gas-phase reaction CoBr2 + NH3 → CoBr(NH2) + HBr by ωB97M(2)//PBE0-D3(BJ) (remark: not checked against measurements) → reaction enthalpy at 298 K 114.7 kJ/mol
clean surface of InGaZnO4 in the amorphous phase, surface Zn atom (bonded to 3 O, and to N of the adsorbate; 1.5 Å below the adsorbate-free surface's top heavy atom) beside intact adsorbed trisilylamine, coverage 0.86 per nm² by PBEsol ΔSCF on r2SCAN+rVV10 geometries (remark: its lab check passed, but had no case like this; one small patch, and a learned potential made the glass; its calibration, in a metal, may not carry over; at best metastable, as a reacted form is lower) → core-level Zn 2p3/2 binding energy (from the vacuum level of the adsorbate-free surface, calibrated to one measured line) 1027.28 eV
the gas-phase reaction B(NEt2)3 + H2S → B(NEt2)2(SH) + HNEt2 by transition-state theory on ωB97M-V//PBE0-D3(BJ) (remark: not checked against measurements; the barrier from the reactants' complex may be much higher) → log10 of the rate per molecule in s⁻¹ under 100 Pa of the co-reactant (200 °C) -5.9, log10 of the rate per molecule in s⁻¹ under 100 Pa of the co-reactant (300 °C) -4.4, log10 of the rate per molecule in s⁻¹ under 100 Pa of the co-reactant (400 °C) -3.4
wurtzite AlN alloyed with Lu at 8.33% of the cation sites, (0001) film at -3% biaxial strain, one quasi-random Al44Lu4N48 cell, single domain by r2SCAN+rVV10 (remark: not checked against measurements) → piezoelectric constant e33 1.08 C/m², piezoelectric constant e31 -0.76 C/m², piezoelectric constant e15 -0.54 C/m², piezoelectric constant e31,f of a clamped film -1.09 C/m²
bare Cu(111), reaction iPrOH → OiPr* + H* (by O-H scission; iPrOH = isopropanol), 0.88 nm² cell by rev-vdW-DF2//r2SCAN+rVV10 (remark: r2SCAN+rVV10 missed its lab check on barriers) → activation barrier (from the adsorbed state) 1.11 eV, transition-state energy (relative to the separated reactants) 0.59 eV
polar orthorhombic (Pca21) ZrO2 with Si on 6.25% of the cation sites, (111) film at -2% biaxial strain, one quasi-random Zr30Si2O64 cell, uniform polarization reversal through the tetragonal structure by HSE06 on r2SCAN+rVV10 geometries (remark: not checked against measurements; the polar phase is strongly distorted; the reversed state isn't stable) → barrier to reach the tetragonal phase 1.1 meV per formula unit
NEtMe2 adsorbed on α-cristobalite SiO2(101) with 4.9 single silanols per nm², coverage 0.61 per nm², intact by r2SCAN+rVV10 → net Bader charge on the adsorbate 0.12 e, vacuum level shift on adsorption -0.52 eV
amorphous gallium zinc oxide with an atomic Ga:Zn ratio of 1:5, O atom (bonded to 2 Ga and 1 Zn at 1.86 to 2.00 Å), defect-free, quenched sample 1 by r2SCAN (remark: such values missed their lab check; a learned potential made the glass) → quadrupole coupling C_Q of ¹⁷O 4.15 MHz, field-gradient asymmetry η 0.26
amorphous indium gallium zinc oxide with an atomic ratio of In:Ga:Zn = 2:1:1, In atom (bonded to 6 O; 3.89 Å from the defect) at an O vacancy (charge 0; the missing O was bonded to 2 In and 1 Ga; nearest metals Ga at 1.6 Å, In at 1.7 Å, In at 2.2 Å, Zn at 3.8 Å and In at 3.9 Å) by HSE06 on r2SCAN geometries (remark: such values missed their lab check, which had only other elements; a learned potential made the glass) → quadrupole coupling C_Q of ¹¹⁵In 170 MHz
2-atom Cu cluster on bare hexagonal La2O3(0001), unreacted with the surface by r2SCAN+rVV10 (remark: this method missed its lab check) → energy of the heaped or upright form less the flat-lying form 0.32 eV
beta-Si3N4 [No. 176], bismuth substituting for silicon by r2SCAN with HSE06 band edges (remark: spin-orbit coupling matters here, and is left out; the host's gap may be too narrow; this method missed its lab check) → transition level above valence band (-1/-2) 4.85 eV, transition level below conduction band (-1/-2) 0.92 eV
fluorinated w-ZnO(0001) slab (bridging F: 5.6 nm⁻²) with 1.8 HF nm⁻² adsorbed, 1.08 nm² cell by r2SCAN+rVV10 (remark: a rebuilt layer, which a real surface needn't reach; the polar slab has an unscreened field) → highest occupied level of the slab's upper half (relative to vacuum) -6.31 eV, lowest unoccupied level of the slab's upper half (relative to vacuum) -4.68 eV
CCHCCHCO* → CHCCHC* + CO* on Rh(111) by optB88-vdW//rev-vdW-DF2 (remark: not checked against measurements) → reaction energy (each species adsorbed separately) -0.54 eV
gaseous Mg(iPr)Cl⁺, doublet, cation of: chloro(isopropyl)magnesium by ωB97X-D3(BJ) → Mg-C distance (center to ligand) 2.213 Å, Mg-Cl distance 2.126 Å, C-Mg-Cl angle 169 degrees
adsorbed S atom on the bare (110) surface of molybdenum, coverage 0.89 per nm² by RPBE (remark: the same calculation in r2SCAN+rVV10 missed its lab check) → adsorption energy (negative if bound) -5.74 eV
amorphous indium gallium zinc oxide with an atomic ratio of In:Ga:Zn = 1:1:2, In atom (neighbours O at 2.09, 2.12, 2.14 and 2.20 Å; H at 1.85 Å; nearest metal Zn at 2.97 Å; 1.85 Å from the defect) at an O vacancy holding one H (charge +1; as H on metal; the missing O was bonded to 1 In, 1 Ga and 2 Zn; nearest metals Zn at 1.6 Å, In at 2.0 Å, Ga at 2.5 Å, Zn at 3.1 Å and Zn at 3.3 Å) by HSE06 ΔSCF on r2SCAN geometries (remark: not checked against measurements; a learned potential made the glass; includes a lasting rearrangement of the glass; without the cell's charged background, about 0.2 eV higher per unit of positive charge) → core-level In 3d binding-energy shift (relative to its element's mean in the defect-free film) 0.02 eV
disordered RuO2 layer on Ru(0001), with 3.8 OH per nm² (a model of ruthenium's native oxide), reaction HfCl4 → HfCl3* + Cl* at a full inhibitor layer of acetic acid (bound by AcOH + OH* → C2H3O2* + H2O; 3.8 per nm²), less one molecule per cell,, 1.57 nm² cell by optB88-vdW//r2SCAN+rVV10 (remark: not checked against measurements; its electronic state is in doubt; one patch of a glass that a learned potential made; the reference layer relaxed to a lower form) → transition-state energy (relative to the separated reactants) -1.31 eV, activation barrier (from the adsorbed state) 0.39 eV, shift of the transition-state energy by the inhibitor (inhibited less uninhibited surface, each at its best site) 0.55 eV, reaction energy (from the separated reactants to the adsorbed products) -1.30 eV
gaseous RuF2(CO)4, name: tetracarbonyldifluororuthenium by ωB97M-V without VV10//ωB97X-D3(BJ) (remark: not checked against measurements) → mean static electronic polarizability 13.7 Å³
the gas-phase dissociation CoCp(CO)(NH3) → CoCp(CO) + NH3 by r2SCAN-D4//ωB97X-D3(BJ) (remark: not checked against measurements; the double hybrid and the other functionals disagree; a ground state's spin is unsure) → bond dissociation energy at 0 K 0.53 eV
diamond cubic Si [No. 227], tin–vacancy complex (Sn_Si–V_Si), charge +1, spin 1/2, about C2h symmetry, nucleus: Si with 3 Si at 2.34 to 2.39 Å and 1 Sn at 2.89 Å, 3.86 Å from the atom with the most spin, mean of 4 alike by HSE06 (remark: sensitive to the k-mesh; rough, as it's sensitive to the k-mesh; the isotropic part lacks core polarization) → principal ²⁹Si hyperfine value (smallest in size) -25.3 MHz, principal ²⁹Si hyperfine value (middle in size) -26.1 MHz, principal ²⁹Si hyperfine value (largest in size) -45.2 MHz
Nb5Ga4 [No. 193], r2SCAN structure by LAK → product ρλ of resistivity and mean free path (constant mean free path, along a) 29.1 ×10⁻¹⁶ Ω m², product ρλ of resistivity and mean free path (constant mean free path, along c) 23.2 ×10⁻¹⁶ Ω m², product ρλ of resistivity and mean free path (constant mean free path, from the conductivity's mean over directions) 26.8 ×10⁻¹⁶ Ω m²
gas-phase ion-pair formation e⁻ + MoCl3(PMe3)2 → MoCl3(PMe3)⁻ + PMe3⁺ + e⁻ by B2GP-PLYP-D3(BJ)//ωB97X-D3(BJ) (remark: not checked against measurements) → thermochemical threshold energy at 0 K 7.24 eV
hydroxylated monoclinic HfO2(-111), with 2.3 terminal OH and 2.3 bridging OH per nm², band of the Hf-O stretch of OH bonded to Hf and Zn (mixed with the skeletal bend at Zn bonded to C and two O; one mode per cell) at the reacting site after the step O-H* + ZnEt2 → O-ZnEt* + C2H6, 1.3 nm² cell by r2SCAN+rVV10 (remark: such values missed their lab check in r2SCAN+rVV10; the product may have lower forms) → harmonic wavenumber 473 cm-1
gas-phase reaction ReF6 + H2O → ReF5(OH) + HF by r2SCAN-D4//PBE0-D3(BJ) (remark: not checked against measurements; spin-orbit coupling is treated only roughly) → reaction enthalpy at 298 K 5.7 kJ/mol
SiH3F* on mixed Ru/Si-terminated RuSi(110) (CsCl structure) by detailed balance with unit sticking on rev-vdW-DF2 (remark: this method missed its lab check on binding energies; some starts fell apart, so it may be short-lived) → log10 of the desorption rate constant in s⁻¹ (200 °C) -0.9, log10 of the desorption rate constant in s⁻¹ (300 °C) 2.1, log10 of the desorption rate constant in s⁻¹ (400 °C) 4.2
gaseous Cu(acac)(OH2), name: (acetylacetonato)(aqua)copper by ωB97X-D3(BJ) → shortest Cu-O distance (center to ligand) 1.884 Å, longest Cu-O distance (center to ligand) 2.134 Å, smallest O-Cu-O angle 81 degrees, largest O-Cu-O angle 180 degrees
amorphous gallium zinc oxide with an atomic Ga:Zn ratio of 5:1, H atom (neighbours Ga at 1.55 Å (which has 3 O); nearest O at 2.60 and 2.72 Å) at an O vacancy holding one H (charge +1; as H on metal; the missing O was bonded to 3 Ga; nearest metals Ga at 2.0 Å, Ga at 2.4 Å, Ga at 2.5 Å, Ga at 3.1 Å and Zn at 3.5 Å) by HSE06 on r2SCAN geometries (remark: such values missed their lab check, which had only other elements; a learned potential made the glass) → quadrupole coupling C_Q of ²H 0.081 MHz, field-gradient asymmetry η 0.10
hexagonal CdSe, tantalum substituting for cadmium by r2SCAN+rVV10 → distance from the Ta atom to its nearest neighbour, Se (charge +1) 2.54 Å, displacement of the Ta atom from the lattice site (charge +1) 0.03 Å
Al-doped rutile TiO2 with 2 Al replacing Ti and 1 O vacancy per 8 formula units, lowest arrangement found, (001) film clamped to the lattice of RuO2, space group Cm, the ideal rutile cell's axes a ≤ b by PBEsol (remark: the same calculation in PBEsol on the r2SCAN+rVV10 structure missed its lab check) → optical permittivity along a 5.65, optical permittivity along b 5.65, optical permittivity along c 6.50
gas-phase dissociation TaCpCl4 → TaCpCl3 + Cl by ωB97M-V//ωB97X-D3(BJ) (remark: not checked against measurements) → bond dissociation energy at 0 K 3.27 eV
an O vacancy with added N near the interface of amorphous Al2O3 on amorphous InGaZn4O7, 0.4 Å into the amorphous Al2O3 from interface 2 by TASK (remark: one site in one model; a metastable level in HSE06; the same calculation in HSE06 missed its lab check) → transition level above valence band of amorphous InGaZn4O7 (+1/0) 0.40 eV, transition level above valence band of amorphous InGaZn4O7 (0/-1) 0.57 eV
the gas-phase dissociative ionization e⁻ + SeCl4 → SeCl3 + Cl⁺ + 2 e⁻ by ωB97M-V//ωB97X-D3(BJ) (remark: not checked against measurements) → thermochemical threshold energy at 0 K 14.83 eV